Simulation summary

r2SCAN on HSE06 geometries gives a cobalt substitutional on aluminum (Co_Al) in wurtzite AlN in P6_3mc (charge -2, spin 1, about C1 symmetry, nucleus: N with 3 Al at 1.81 Å and 1 Co at 2.14 Å, 2.14 Å from the atom with the most spin) (remark: in a test radical the isotropic part was over 25% off the all-electron value) a ¹⁴N Fermi contact hyperfine constant of 2.79 MHz and a ¹⁴N anisotropic hyperfine constant b (A∥ = a + 2b) of 0.71 MHz.